First-principles data

PBEsol on r2SCAN+rVV10 geometries gives (La, Al) co-substituted perovskite SrTiO3 (2 La on Sr sites and 2 Al on Ti sites per 8 formula units) (one quasi-random cell, stress-free, space group Amm2, pseudocubic axes a ≤ b ≤ c) (remark: not checked against measurements) an average BEC of La along a of 4.31 e, an average Z*bb(La) of 4.12 e, a mean lanthanum Born dynamical charge along c of 4.12 e, an average BEC of Sr along a of 2.54 e, an average Z*bb(Sr) of 2.64 e and a mean strontium Born dynamical charge along c of 2.64 e.